DFT results

compound, system, method, remark, result
bare monoclinic HfO2(-111), "Pt atom (bonded to 8 C) of intact adsorbed Pt(MeCp)Me3, coverage 0.76 per nm²", r2SCAN+rVV10, -, shortest bond length Pt-C 2.05 Å; longest bond length Pt-C 2.34 Å; height above the adsorbate-free surface's top heavy atom 2.9 Å
"clean NiSi(010) (Pnma setting, b the shortest axis)", "Pt atom (in C2H6Pt; bonded to 2 C, and to 2 Si and 2 Ni of the surface) of reacted Pt(MeCp)Me3 (split into C2H6Pt (on Ni and Si), C6H7 (on Ni and Si) and CH3 (on Si)), at a coverage of 0.89/nm²", r2SCAN+rVV10, "the thin slab distorts; the surface is metastable, as it has a lower form; other products may be lower", shortest bond length Pt-C 2.10 Å; longest bond length Pt-C 2.19 Å; shortest bond length Pt-Si (to the surface) 2.30 Å; longest bond length Pt-Si (to the surface) 2.37 Å; shortest bond length Pt-Ni (to the surface) 2.58 Å; longest bond length Pt-Ni (to the surface) 2.77 Å